Computed values

Sr₂ZrTiO₆ [I4/m] | DFT-r2SCAN | mean high-frequency relative permittivity: 4.841 | static refractive index n(0) averaged over directions: 2.200 | refractive index difference ne − no: 0.015
Hf2S2SeTe [Pm], sheet, 2 layers | rev-vdW-DF2 (remark: doubtful) | IP: 5.2 eV
CuRh2S4 [I41/amd], neutral S vacancy, 28-atom cell, from the pure elements | DFT-PBE | defect formation energy: 1.7 eV
BaPbSn₂F₈, neutral F monovacancy (V_{F}) (site 4 of 4) in a sheet, calculated in a cell of 24 atoms | DFT-PBEsol (remark: doubtful) | conduction band minimum below the vacuum level: 2.1 eV
RuIr [P-6m2], (11-20) surface, 5.4 Å film | DFT-PBEsol | surface energy γ: 3.7 J m⁻²
MgIn₂Sb [Cm] | PBE+D3 (remark: doubtful: it includes the strain energy of another functional's geometry) | ΔHf: -0.1 eV/atom
ZrTiSi₄ [Pm] | SevenNet-0 (machine-learned potential) | atomic volume: 16 Å^3/atom
BiSb [R3m], (112̄0) slab, 6.7 Å thick film | DFT-HSE06 (remark: doubtful: the step to a band edge, which was taken from another method's bands, may not hold here) | theoretical band gap: 0.5 eV
Si₄SnGe₃ [P4̄3m] | DFT-r2SCAN | mass density: 4.102 g/cm³ | mean NN distance: 2.440 Å | lattice constant a: 5.664 Å | average bond length from Sn to its 4 closest atoms: 2.539 Å | average bond length from Ge to its 4 closest atoms: 2.425 Å
Y2Sc3N5 [I4/mmm] | PW91 | theoretical band gap: 0.0 eV
fcc Cu, (111) slab, 6.2 Å thick film | DFT-PBE (remark: doubtful) | DOS near EF (about ±0.2 eV): 0.359 states/eV per atom
rock salt LuN | r²SCAN+rVV10 (remark: doubtful: it includes the strain energy of another functional's geometry) | ΔHf: -2.3 eV/atom; vs experiment: formation enthalpy = -72.2 kcal/mol (NaCl type)
BaSr₃In₄O₁₀ [P1] | DFT-PBE | atomic volume: 17 Å^3/atom
CdHgS2 [R3m], (11-20) surface, 8.4 Å film | PBE0@PBE | theoretical smallest valence-to-conduction band gap at the same k-point: 2.616 eV
YB₂C₂ [C2/m], Cl-for-B substitution (Cl_{B}), sublattice concentration 1/12 | SCAN (remark: doubtful: it includes the strain energy of another functional's geometry) | substitution energy E_sub: 5.1 eV
Al₃Sn [I4/mmm], (100) slab, 4.3 Å thick film | DFT-PBEsol | work function: 4.5 eV